Calculated properties

1. bare Mo(110), N atom (bonded to H, and to 3 Mo of the surface) of intact adsorbed NH, coverage 0.89 per nm²: r²SCAN ΔSCF on r²SCAN+rVV10 geometries core-level N 1s binding energy (from the Fermi level, calibrated to one measured line) 397.25 eV
2. slab of Ge(111) whose top-layer atoms are each capped with one F, etch step (*Ge)GeF3 + H2O(g) → *GeH + GeF3(OH)(g) (H2O breaking the last Ge-Ge back bond; once the site has reacted with 2 F2), 1.25 nm² cell: r²SCAN+rVV10 (remark: not checked against measurements; an adsorbed atom starts beneath the surface; may include the relief of strain in an etched pit; other bonds change too) reaction energy (from the separated reactants to the separated products) 0.16 eV, reaction energy (from the separated reactants to the adsorbed products, before desorption) -0.59 eV, desorption energy of the gaseous product 0.75 eV
3. tungsten carbide in #187, WC-type structure, under a constant hydrostatic tension of 2 GPa, in tension along [0001], other stresses relaxed, stress and strain counted from the hydrostatic state: r2SCAN strain enthalpy (at 1% tensile strain) 3.0 meV/atom, strain enthalpy (at 2.5% tensile strain) 18.1 meV/atom, strain enthalpy (at 5% tensile strain) 68.9 meV/atom, strain enthalpy (at 7.5% tensile strain) 147.5 meV/atom, strain enthalpy (at 10% tensile strain) 249.5 meV/atom
4. gallium(III) nitride in #186, Be_i at a perfect screw dislocation on the basal plane, Burgers vector 1/3⟨11-20⟩, line along ⟨11-20⟩, core structure: shuffle set, in the middle of a six-membered ring, one defect per 12.7 Å of line: HSE06 on r²SCAN geometries (remark: not checked against measurements) most stable charge state (at the core, Fermi level at mid-gap) 2 e, most stable charge state (in the bulk, Fermi level at mid-gap) 2 e, transition level above the bulk valence band (+2/+1, at the core) 1.92 eV, transition level above the bulk valence band (+1/0, at the core) 2.07 eV
5. β-silicon nitride in #176, aluminum–carbon defect pair (Al_Si–C_N), in its lowest form at each charge: r2SCAN (remark: one charge would lose its carrier to a band; not checked against measurements) transition level above valence band (+1/0) -0.28 eV, pressure coefficient of the transition level's height above the valence band (+1/0) -1 meV/GPa, pressure coefficient of the transition level's depth below the conduction band (+1/0) 16 meV/GPa
6. Mo atom dissolved interstitially in amorphous La2Si2O7, Fermi level at mid-gap: HSE06 on r²SCAN geometries (remark: not checked against measurements; a learned potential made the glass; a higher charge may be more stable) most stable charge state 4 e
7. gaseous InCl(OEt), name: chloro(ethoxo)indium: binary-encounter-Bethe (BEB) theory on Hartree-Fock orbitals with an ωB97M-V threshold (remark: this method missed its lab check) peak total electron-impact ionization cross section 13.6 Å²
8. ZnMgO2 in #26, zinc-site manganese, an ordered alloy: HSE06 distance from the Mn atom to its nearest neighbour, O (charge +2) 1.77 Å, displacement of the Mn atom from the lattice site (charge +2) 0.05 Å, distance from the Mn atom to its nearest neighbour, O (charge +1) 1.83 Å, displacement of the Mn atom from the lattice site (charge +1) 0.04 Å, distance from the Mn atom to its nearest neighbour, O (charge 0) 2.03 Å, displacement of the Mn atom from the lattice site (charge 0) 0.02 Å
9. otherwise clean GaAs(110) surface, reaction Ga(C2H5)2* → GaC2H5* + H* + C2H4(g) (β-hydride elimination; the group's β H atom goes to a surface Ga atom that is three or more bonds from its site) at two bonded surface atoms (Ga-H and As-Ga(C2H5)2), 1.35 nm² cell: r²SCAN+rVV10 (remark: not checked against measurements) activation barrier 1.31 eV, reverse barrier (from the adsorbed products) 0.50 eV, overall barrier (largest rise from any state to a later one, desorption included) 1.45 eV
10. β-Ga2O3 in C2/m, Ca on Ga's site next to Fe on Ga's site, charge +1, spin 3/2, on the Ga site with 6 O at a mean 2.00 Å and the Ga site with 6 O at a mean 2.00 Å, about C1 symmetry, nucleus: Fe with 6 O at 1.74 to 1.96 Å, part of the defect and with the most spin: PBEsol on HSE06 geometries (remark: the ground state is unsure) net spin on the atom (in its Voronoi cell) 2.182 electrons
11. second transition state in the aqueous cleavage of the B-O bond of BF2-OSi(OH)3 (a cluster model of borosilicate glass) by H2F3⁻, 3 further explicit waters, etchant at 1 mol/L, associative path; at this point: H transfer: ωB97M-V/SMD//B3LYP-D4 B-O Wiberg bond order (bond to the leaving group) 0.61, intrinsic atomic orbital charge on the central B 1.02 e, intrinsic atomic orbital charge on the leaving O -0.82 e
12. monoclinic hafnium dioxide, carbon–copper defect pair (C_O–Cu_i), charge 0, spin 1/2, on the O site with 4 Hf at a mean 2.20 Å, about C1 symmetry, nucleus: Hf with 6 O at 2.04 to 2.31 Å and 1 C at 2.21 Å, 2.21 Å from the atom with the most spin: r²SCAN on HSE06 geometries (remark: hardly checked against measurements for such a metal; the isotropic part lacks core polarization) isotropic ¹⁷⁷Hf hyperfine coupling a -12.7 MHz, axial ¹⁷⁷Hf hyperfine coupling b (A∥ = a + 2b) 1.36 MHz
13. Si occupying one C site near the interface between (1-100)-oriented 4H-SiC and its SiO2 overlayer, 1.0 Å into the 4H-SiC from interface 2, at a site bonded to 4 Si: HISS (remark: one site in one model; shallow levels aren't counted; its rebonding leaves an atom further out short of a bond) stable charge with the Fermi level at the VBM of 4H-SiC 2 e, stable charge with the Fermi level at the CBM of 4H-SiC 0.00 e
14. CuAu-type GaInAs2, sulfur–hydrogen defect pair (S_As–H_i), In and Ga in alternate (001) planes (the real alloy is mostly random), charge 0, Cs symmetry, local vibrational mode: the highest of 5, mainly a stretch of Ga-H: r2SCAN (remark: the neighbours' giving way would lower it by roughly 1%) anharmonic fundamental wavenumber (along this mode alone) 1632 cm-1, anharmonic first-overtone wavenumber 3198 cm-1, anharmonic fundamental wavenumber (with D in place of H) 1174 cm-1, anharmonic H/D wavenumber ratio 1.390, anharmonic change of the wavenumber (from the harmonic one) -4.0 %
15. phosphosilicate glass (PSG) with P:Si = 1:8 (Si32P4O74 model), reaction P=O + HCl → P(Cl)-OH of one molecule with one P=O bond, mean over 3 typical bonds: r²SCAN+rVV10 (remark: this method missed its lab check on reaction energies; the glass is a bond-switching model; many such bonds gave no path) reaction energy (from the free gas and the empty glass, negative if favourable) 0.81 eV
16. one additional Ar atom incorporated in an amorphous Ti35Al15N50 matrix, in one cell, at the highest saddle of the easiest endless path, with nearby atoms Ti 2.41, Ti 2.49, Ti 2.60, N 2.64, N 2.66, Ti 2.66, N 2.72, N 2.76, Ti 2.84 Å away, without zero-point energy: r2SCAN (remark: not checked against measurements; the glass itself settled at a site, which makes this unsure; a most stable site has a host atom moved to another place, and a lower one may have been missed; an unconverged hop may be higher; for H in metallic glasses such barriers are mostly above the measured ones; a learned potential made the glass) activation energy of diffusion 4.88 eV